First-principles data

Crystal & System & Functional & Remark & Result \\
\hline
α-cristobalite SiO2(101) with 4.9 single silanols per nm² & surface O atom (bonded to Si, and to Mg of the adsorbate; accepting an H bond from O; 0.4 Å below the adsorbate-free surface's top heavy atom) beside the adsorbed product of the step O-H* + MgCp2 → O-Mg(C5H5)* + CpH, coverage 0.61 per nm² & HSE06 ΔSCF on r2SCAN+rVV10 geometries & its lab check passed, but had no case like this; the product may have lower forms & core-level O 1s binding energy (from the vacuum level of the adsorbate-free surface, calibrated to one measured line) 536.10 eV; core-level O 1s binding-energy shift (relative to the substrate's own line) -1.85 eV \\
chlorinated monoclinic HfO2(-111), with 2.3 terminal Cl and 6.9 bridging Cl per nm² & - & r2SCAN ΔSCF on r2SCAN+rVV10 geometries & its lab check passed, but had no case like this & core-level O 1s binding energy (interior line, about 6 Å deep, from the vacuum level, calibrated to one measured line) 537.05 eV \\
amorphous Al2O3 with 7.2 OH per nm² & O atom (bonded to C, and to Al of the surface) of intact adsorbed hexafluoroacetylacetone (enol), coverage 0.90 per nm² & HSE06 ΔSCF on r2SCAN+rVV10 geometries & its lab check passed, but had no case like this; one small patch, and a learned potential made the glass; the surface is metastable, as it has a lower form & core-level O 1s binding energy (from the vacuum level of the adsorbate-free surface, calibrated to one measured line) 537.71 eV; core-level O 1s binding-energy shift (relative to the substrate's own line) 1.72 eV \\